{"formula": "MgAl₁₁N₈As₄", "sg": "Cm", "case": "close pair", "xc": "PBEsol+D3(BJ)", "remark": "doubtful: it includes the strain energy of another functional's geometry", "pair interaction energy E_int (negative values indicate attraction) [eV]": 0.566}
{"formula": "LuIn₈As₉", "sg": "R3m", "case": "far pair", "xc": "r2SCAN+SOC", "remark": "doubtful: it includes the strain energy of another functional's geometry", "pair interaction energy E_int (negative values indicate attraction) [eV]": -0.016}
{"formula": "Hg₆Zn₃TeS₅Se₃", "sg": "P1", "case": "middle pair", "xc": "PBEsol0", "remark": "doubtful: it includes the strain energy of another functional's geometry", "pair interaction energy E_int (negative values indicate attraction) [eV]": -0.045}
{"formula": "Sc9SbGe6", "sg": "P-6", "case": "close pair", "xc": "HSE12", "remark": "doubtful: it includes the strain energy of another functional's geometry", "pair interaction energy E_int (negative values indicate attraction) [eV]": 0.526}
{"formula": "Ta₅MoIr₆", "sg": "Cm", "case": "close pair", "xc": "HSE06", "remark": "doubtful: it includes the strain energy of another functional's geometry", "pair interaction energy E_int (negative values indicate attraction) [eV]": 0.171}
{"formula": "PdSi₇O₁₆", "sg": "P1", "case": "middle pair", "xc": "LDA", "remark": "doubtful: it includes the strain energy of another functional's geometry", "pair interaction energy E_int (negative values indicate attraction) [eV]": 0.033}
{"formula": "Ge₂₃Se", "sg": "P1", "case": "far pair", "xc": "PBEsol", "remark": "doubtful: the cells may differ in a second way, such as a distortion that only some of them made, so their differences needn't come from the stated change", "pair interaction energy E_int (negative values indicate attraction) [eV]": -0.244}
{"formula": "Ta₄PdIr₁₁", "sg": "Ama2", "case": "far pair", "xc": "r2SCAN", "remark": "doubtful", "pair interaction energy E_int (negative values indicate attraction) [eV]": 0.025}
{"formula": "IrPt11Ag4", "sg": "P4/mmm", "case": "middle pair", "xc": "PET-OMat-S (machine-learned potential)", "pair interaction energy E_int (negative values indicate attraction) [eV]": 0.045}
{"formula": "Zr₂MgTi₅Ru₄", "sg": "I4/mmm", "case": "middle pair", "xc": "HSE06", "remark": "doubtful: it includes the strain energy of another functional's geometry", "pair interaction energy E_int (negative values indicate attraction) [eV]": 0.036}
{"formula": "Ag₄Zn₂Sn₂S₂Te₅I", "sg": "P1", "case": "close pair", "xc": "MS0", "remark": "doubtful: it includes the strain energy of another functional's geometry", "pair interaction energy E_int (negative values indicate attraction) [eV]": -0.336}
{"formula": "Pt16Au2Ag9", "sg": "Cm", "case": "middle pair", "xc": "EAM (force field)", "pair interaction energy E_int (negative values indicate attraction) [eV]": -0.052}
{"formula": "Ta2Sn4Pt2PSe15", "sg": "P3m1", "case": "far pair", "xc": "SevenNet-l3i5 (machine-learned potential)", "remark": "doubtful: it includes the strain energy of another functional's geometry", "pair interaction energy E_int (negative values indicate attraction) [eV]": 0.644}
{"formula": "Pt₂Au₄GaSn₅", "sg": "P1", "case": "far pair", "xc": "PET-OMat-S (machine-learned potential)", "pair interaction energy E_int (negative values indicate attraction) [eV]": -0.016}
{"formula": "Cs₆Na₂Pb₇Sb", "sg": "Cm", "case": "middle pair", "xc": "PET-OMAD-S (machine-learned potential)", "remark": "doubtful: it relaxed to a cell whose proportions differ from the given one's by over 8%", "pair interaction energy E_int (negative values indicate attraction) [eV]": 0.069}
{"formula": "Sr₂TaNb₄CO₈", "sg": "C2", "case": "far pair", "xc": "MACE-MPA-0 (machine-learned potential)", "pair interaction energy E_int (negative values indicate attraction) [eV]": 0.230}
{"formula": "Mg2FeCu7In2", "sg": "Cmm2", "case": "close pair", "xc": "r2SCAN", "remark": "doubtful", "pair interaction energy E_int (negative values indicate attraction) [eV]": -0.129}
{"formula": "ordered Ta₀.₂₅Nb₁.₇₅C", "sg": "Cm", "case": "close pair", "xc": "HSE06", "remark": "doubtful: it includes the strain energy of another functional's geometry", "pair interaction energy E_int (negative values indicate attraction) [eV]": -0.077}
{"formula": "Pt₇SbS₈", "sg": "C2", "case": "close pair", "xc": "r2SCAN+rVV10", "pair interaction energy E_int (negative values indicate attraction) [eV]": -1.224}
{"formula": "Ir₄ZnSn₇", "sg": "Amm2", "case": "middle pair", "xc": "vdW-DF3-opt1", "remark": "doubtful: it includes the strain energy of another functional's geometry", "pair interaction energy E_int (negative values indicate attraction) [eV]": 0.080}
{"formula": "Al₇GeC₄O₄", "sg": "C2/m", "case": "far pair", "xc": "r2SCAN", "remark": "doubtful", "pair interaction energy E_int (negative values indicate attraction) [eV]": -1.188}
{"formula": "Cu₇IrAl₈O₁₆", "sg": "P2/m", "case": "far pair", "xc": "r2SCAN+D3(BJ)-ATM", "remark": "doubtful: it includes the strain energy of another functional's geometry", "pair interaction energy E_int (negative values indicate attraction) [eV]": -0.369}
{"formula": "Co₃Ni₂ZnSi₉", "sg": "C2/m", "case": "close pair", "xc": "r2SCAN", "remark": "doubtful", "pair interaction energy E_int (negative values indicate attraction) [eV]": 0.080}
{"formula": "CdMo₁₁Ir₄", "sg": "I4₁/amd", "case": "far pair", "xc": "HSE06", "remark": "doubtful: it includes the strain energy of another functional's geometry", "pair interaction energy E_int (negative values indicate attraction) [eV]": 1.450}
{"formula": "Ti₈Al₇Ge", "sg": "Fmmm", "case": "middle pair", "xc": "SOGGA", "remark": "doubtful: it includes the strain energy of another functional's geometry", "pair interaction energy E_int (negative values indicate attraction) [eV]": 0.045}
{"formula": "Mn2Ag13Bi6O18", "sg": "R3m", "case": "close pair", "xc": "r2SCAN", "remark": "doubtful: it includes the strain energy of another functional's geometry", "pair interaction energy E_int (negative values indicate attraction) [eV]": 0.939}
{"formula": "Al₄GaB₇P₁₂", "sg": "P3m1", "case": "far pair", "xc": "WC", "remark": "doubtful: it includes the strain energy of another functional's geometry", "pair interaction energy E_int (negative values indicate attraction) [eV]": -0.708}
{"formula": "In₅SnSe₆", "sg": "Cm", "case": "middle pair", "xc": "HSE06", "remark": "doubtful: it includes the strain energy of another functional's geometry", "pair interaction energy E_int (negative values indicate attraction) [eV]": -0.240}
{"formula": "Fe₅AgGe₂", "sg": "Pn-3m", "case": "far pair", "xc": "r2SCAN", "remark": "doubtful", "pair interaction energy E_int (negative values indicate attraction) [eV]": 0.818}
{"formula": "Pd4Al7Co", "sg": "Amm2", "case": "middle pair", "xc": "PBEsol", "remark": "doubtful", "pair interaction energy E_int (negative values indicate attraction) [eV]": -0.016}
{"formula": "La₆Sc₃Pd₂Ir₁₀Sb₉", "sg": "P2", "case": "far pair", "xc": "r2SCAN", "remark": "doubtful", "pair interaction energy E_int (negative values indicate attraction) [eV]": 0.273}
{"formula": "AlGe₁₃C₂", "sg": "P1", "case": "far pair", "xc": "GFN1-xTB (tight binding)", "remark": "doubtful: it includes the strain energy of another functional's geometry", "pair interaction energy E_int (negative values indicate attraction) [eV]": 0.119}